Simulation summary

α-cristobalite SiO<sub>2</sub>(101) slab bearing 4.9 single silanols (≡Si-OH) per square nanometer of surface, band of the O-H stretch of weakly hydrogen-bonded OH bonded to Si (the higher in wavenumber of 2 such; 2 modes per cell) at the reacting site before the step O-H* + Si(nPr)(OMe)3 → O-Si(OMe)3* + C3H8, 1.6 nm² cell
functional: r²SCAN+rVV10
remark: not checked against measurements
IR intensity per cell with the field normal to the surface: 7.2 km/mol